formula & space group & theory & energy of formation [eV/atom] \\
\hline
CaRu$_6$As$_4$ & P$\bar{6}$m2 & r2SCAN & -0.4 \\
Y2Pt3Zn & Fmmm & r2SCAN & -1.0 \\
Ca$_2$RuP$_4$ & Pbca & r2SCAN & -1.0 \\
beta-Ba3Ge4 & P42/mnm & r2SCAN & -0.7 \\
Mg$_2$Rh$_4$GaSn & P4/mmm & r2SCAN & -0.7 \\
Au$_6$InGa & P4/mmm & r2SCAN & -0.1 \\
PbZn$_2$Br$_6$ & C2/c & r²SCAN+rVV10 & -1.0 \\
EuAl$_2$Ge & Pnma & r2SCAN & -0.5 \\
Ga2GeTe & I-42d & r²SCAN+rVV10 & -0.2 \\
Au$_6$Ga & R$\bar{3}$ & r2SCAN & 0.0 \\
ScRh6GeP3 & P-6 & r2SCAN & -0.9 \\
Sc6AgTe2 & Pnma & r2SCAN & -0.7 \\
NbMnGa2 & P4/mmm & r2SCAN & -0.3 \\
HfZr2 & Cmcm & r2SCAN & 0.0 \\
BaRh$_2$Bi$_2$ & P2$_1$/m & r²SCAN+rVV10 & -0.5 \\
Co$_3$PaO$_6$ & P$\bar{1}$ & r²SCAN+U & -2.0 \\
Mg$_2$Pd$_3$Au & Cmmm & r2SCAN & -0.6 \\
RbBe$_4$(BO$_3$)$_3$ & Pnma & r2SCAN & -2.8 \\
Sr3RhSn2 & Pnma & r2SCAN & -0.6 \\
Pd$_3$AgS & Pma2 & r2SCAN & -0.2 \\
BiSc4N3 & P63/mmc & r2SCAN & -1.7 \\
C$_{16}$H$_{15}$N$_3$O & P$\bar{1}$ & r²SCAN+rVV10 & -0.1 \\
L12 Pt3In & Pm-3m & r2SCAN & -0.4 \\
VNiRhGa & F-43m & r2SCAN & -0.4 \\